DFT results

Within r2SCAN+rVV10, the Pd-Ag-Au compound Pd4AgAu3 in R-3m (remark: doubtful: it includes the strain energy of another functional's geometry) is found to have a mixing energy relative to PdAg and PdAu in the R-3m structure of -14.18 meV atom⁻¹.